Computed values

Compound	Space group	System	Theory	Conduction-electron plasma energy [eV]
Pt$_{4}$Ba$_{2}$Sb$_{2}$S	P$\bar{3}$m1	wavelength: 633, thickness: 10	PBEsol, from the optical spectrum	3.58
In$_{6}$HgCa	Fm$\bar{3}$m	-	r2SCAN, from the optical spectrum	7.08